Computed values

| Crystal | Space group | System | Theory | Remark | Result |
|---|---|---|---|---|---|
| NbO | Pm-3m, cubic | antimony atom occupying a niobium lattice site (Sb_Nb), x_Sb = 8.33% | PBE | - | density of states within about 0.4 eV of the Fermi energy 0.387 states/eV per atom |
| LiFeP | P4/nmm, tetragonal | copper atom occupying an iron lattice site (Cu_Fe), substitution level 1/8 | vdW-DF-cx | - | density of states within about 0.4 eV of the Fermi energy 0.395 states/eV per atom |
| HfSTe | P-6m2 | - | PBE+D3(BJ) | - | density of states within about 0.4 eV of the Fermi energy 0.563 states/eV per atom |
| ordered Sr0.5Ca0.5CuO2 | P4/mmm, tetragonal | - | PBEsol | - | density of states within about 0.4 eV of the Fermi energy 0.186 states/eV per atom |
| TaWMo | I4mm, tetragonal | titanium atom occupying a tantalum lattice site (Ti_Ta), substitution level 1/9 | LDA | - | density of states within about 0.4 eV of the Fermi energy 0.493 states/eV per atom |
| NdRh2Si2 | I4/mmm | neutral Nd-on-Rh antisite, 25-atom cell | PBE | - | density of states within about 0.4 eV of the Fermi energy 0.446 states/eV per atom |
| 1T-PtSSe | - | iodine atom occupying a sulfur lattice site (I_S), substitution level 1/9 | PBE+D3(BJ) | - | density of states within about 0.4 eV of the Fermi energy 0.245 states/eV per atom |
| AuCo2Sn | P-6m2, hexagonal | palladium atom occupying a gold lattice site (Pd_Au), x_Pd = 25% | PBE | - | density of states within about 0.4 eV of the Fermi energy 1.088 states/eV per atom; DOS spin polarization near EF -58.05 %; net spin magnetic moment per cell 9.792 μB; largest local spin magnetic moment μ_spin 1.230 μB |
| SrPd2As2 | P4/mmm, tetragonal | indium atom occupying a palladium lattice site (In_Pd), x_In = 12.5% | r²SCAN | - | density of states within about 0.4 eV of the Fermi energy 0.296 states/eV per atom |
| Ru2PS2Br | P21 | Te substituting for Br, 1 in 4 | PBEsol | doubtful | density of states within about 0.4 eV of the Fermi energy 0.275 states/eV per atom |
| orthorhombic PtSi | Pnma, orthorhombic | tin atom occupying a silicon lattice site (Sn_Si), x_Sn = 12.5% | vdW-DF-cx | - | density of states within about 0.4 eV of the Fermi energy 0.254 states/eV per atom |
| ordered KAg4Te1.5Se1.5 | Pmm2, orthorhombic | - | r²SCAN+D3(BJ)-ATM+SOC | - | density of states within about 0.4 eV of the Fermi energy 0.334 states/eV per atom |
| Cu4TiP2As2 | P4/mmm | neutral As-on-Ti antisite, 36-atom cell | PBE | - | density of states within about 0.4 eV of the Fermi energy 0.538 states/eV per atom |
| KCd13 | Fm-3c, cubic | magnesium atom occupying a cadmium lattice site (Mg_Cd) (12-fold site), substitution level 1/26 | PBEsol | doubtful: the k-mesh, or the interpolation on it, may be too coarse | density of states within about 0.4 eV of the Fermi energy 0.227 states/eV per atom |
| ordered InSe0.75S0.25 | Pm-3m, cubic | - | LDA | - | density of states within about 0.4 eV of the Fermi energy 0.445 states/eV per atom |
| Sn2CGe | R3m | - | PBEsol | - | density of states within about 0.4 eV of the Fermi energy 0.207 states/eV per atom |
| r-TiAl2 | - | niobium atom occupying a titanium lattice site (Nb_Ti), substitution level 1/8 | PBEsol | - | density of states within about 0.4 eV of the Fermi energy 0.464 states/eV per atom |
| PdPt7Ge4Si4 | Cm, monoclinic | - | LDA | - | density of states within about 0.4 eV of the Fermi energy 0.255 states/eV per atom; ΔH_mix relative to Pd2GeSi (Cm) and Pt2GeSi (Cm) -10.11 meV per atom |
| KAu4In6 | P-6m2 | Cd substituting for In (4-fold site), 8.33% Cd | PBEsol | - | density of states within about 0.4 eV of the Fermi energy 0.349 states/eV per atom |
| α-Zr | P63/mmc | neutral H interstitial, 36-atom cell | PBEsol | - | density of states within about 0.4 eV of the Fermi energy 1.092 states/eV per atom |
| Si3GeSn2 | P3m1, trigonal | - | PBEsol | doubtful | density of states within about 0.4 eV of the Fermi energy 0.230 states/eV per atom |
| FeNbSe4 | P-6m2, hexagonal | - | rev-vdW-DF2 | - | density of states within about 0.4 eV of the Fermi energy 0.666 states/eV per atom; DOS spin polarization near EF -12.13 %; largest local spin magnetic moment μ_spin 1.570 μB |
| CdZn5 | P-6m2, hexagonal | - | LDA | - | density of states within about 0.4 eV of the Fermi energy 0.258 states/eV per atom |
| TaWSe4 | - | 2D form | PBE | - | density of states within about 0.4 eV of the Fermi energy 0.483 states/eV per atom |
| TiWTaC3 | I4mm | V substituting for Ta, 1 in 5 | PBE | - | density of states within about 0.4 eV of the Fermi energy 0.351 states/eV per atom |
| rock-salt HfC | Fm-3m | - | optB88-vdW | - | density of states within about 0.4 eV of the Fermi energy 0.140 states/eV per atom |
| NiCo2S4 | Fd-3m | - | PBEsol | - | density of states within about 0.4 eV of the Fermi energy 0.524 states/eV per atom |
| NbWS4 | P-6m2, hexagonal | neutral interstitial hydrogen atom (H_i), 24-atom host supercell | PBE+D3(BJ) | - | density of states within about 0.4 eV of the Fermi energy 0.270 states/eV per atom |
| NiAgAl3 | P3m1, trigonal | - | WC | - | density of states within about 0.4 eV of the Fermi energy 0.219 states/eV per atom |
| pyrite-type PtSb2 | - | tin atom occupying an antimony lattice site (Sn_Sb), substitution level 1/16 | r²SCAN | - | density of states within about 0.4 eV of the Fermi energy 0.228 states/eV per atom |
| Ti2CN | R-3m, rhombohedral | neutral missing titanium atom (v_Ti), 28-atom host supercell | rSCAN | - | density of states within about 0.4 eV of the Fermi energy 0.201 states/eV per atom |
| PdAu | Pm-3m | - | PW91 | doubtful | density of states within about 0.4 eV of the Fermi energy 0.632 states/eV per atom |